DFT results

1. Y3Ir2In3 (P-62m): DFT-r2SCAN electron–phonon coupling constant λ 0.65, share of the total EPC constant due to the three lowest-frequency phonon branches 37 %, superconducting transition temperature 1.8 K, anisotropic superconducting transition temperature 2.2 K, McMillan superconducting critical temperature 2.0 K, Tc (Allen-Dynes) 2.1 K
2. Zn6MgSc5 (Immm, no. 71): DFT-r2SCAN electron–phonon coupling constant λ 0.33, share of the total EPC constant due to the three lowest-frequency phonon branches 21 %, superconducting transition temperature 0.00 K, anisotropic superconducting transition temperature 0.00 K, Sommerfeld constant γ including the electron-phonon factor (1 + λ) 22 mJ/(K² mol of formula units), electronic density of states N(E_F) for both spin directions 0.59 per eV per atom
3. B2 RhY: DFT-r2SCAN electron–phonon coupling constant λ 0.10, share of the total EPC constant due to the three lowest-frequency phonon branches 64 %, superconducting transition temperature 0.00 K, anisotropic superconducting transition temperature 0.00 K, Sommerfeld constant γ including the electron-phonon factor (1 + λ) 2.4 mJ/(K² mol of formula units), electronic density of states N(E_F) for both spin directions 0.46 per eV per atom
4. HfY2N3 (P-3m1, no. 164): DFT-r2SCAN electron–phonon coupling constant λ 0.38, share of the total EPC constant due to the three lowest-frequency phonon branches 16 %, superconducting transition temperature 0.40 K, anisotropic superconducting transition temperature 0.43 K, McMillan superconducting critical temperature 0.49 K, Tc (Allen-Dynes) 0.50 K